hybrid DFT (HSE06) predicts that the N(O)-B(Si) complex in α-quartz silica (#154) (charge 0, spin 1, about C1 symmetry, nucleus: O with 1 B at 1.42 Å and 1 Si at 1.59 Å, 2.45 Å from the atom with the most spin) (remark: the ground state is unsure; HSE06, which gave the structure, may spread the hole too far) has a principal ¹⁷O hyperfine value (smallest in size) of 2.01 MHz, a principal ¹⁷O hyperfine value (middle in size) of 2.50 MHz, a principal ¹⁷O hyperfine value (largest in size) of -6.86 MHz and a core-polarization part of the isotropic ¹⁷O hyperfine coupling of 2.55 MHz.